crystal; case; theory; remark; result
bilayer of GaSe-type GaInSe2 (Se-In-Ga-Se from the bottom) on GaSe-type GaInSe2 (Se-Ga-In-Se from the bottom) midway between AbbA BaaB and AbbA CbbC stacking; anion positions in capital letters, lowest atomic plane first; rev-vdW-DF2; "not checked against measurements; sensitive to the choice of valence shells"; "energy difference from the AbbA BaaB stacking 14.53 meV per unit cell; interlayer distance between facing atomic planes 3.202 Å"
antiparallel bilayer of GaSe-type GaTe midway between AbbA BaaB and AbbA CbbC stacking; anion positions in capital letters, lowest atomic plane first; LDA; not checked against measurements; "energy difference from the AbbA BaaB stacking 20.53 meV per unit cell; interlayer distance between facing atomic planes 3.462 Å"
a bilayer of GaSe-type Ga2SSe (S-Ga-Ga-Se from the bottom) with its upper layer shifted 5/6 of the cell's long diagonal from AbbA AccA stacking; sites lettered from the bottom, anions in capitals, AbbA BaaB is at 1/3; r2SCAN+rVV10; not checked against measurements; "energy difference from the AbbA BaaB stacking 41.08 meV per unit cell; interlayer distance between facing atomic planes 3.619 Å; electrostatic potential jump from the vacuum below to the vacuum above 442.0 mV"
bilayer of GaSe-type GaInS2 (S-In-Ga-S from the bottom) on GaSe-type GaInS2 (S-Ga-In-S from the bottom) midway between AbbA BaaB and AbbA CbbC stacking; anion positions in capital letters, lowest atomic plane first; HSE06-D3(BJ) on r2SCAN+rVV10 geometries; "not checked against measurements; sensitive to the layer spacing, which this method didn't relax"; energy difference from the AbbA BaaB stacking 21.36 meV per unit cell
bilayer of GaSe-type Ga2SeTe (Se-Ga-Ga-Te from the bottom) midway between AbbA BaaB and AbbA CbbC stacking; anion positions in capital letters, lowest atomic plane first; LDA; not checked against measurements; "energy difference from the AbbA BaaB stacking 16.44 meV per unit cell; interlayer distance between facing atomic planes 3.337 Å; electrostatic potential jump from the vacuum below to the vacuum above 591.0 mV"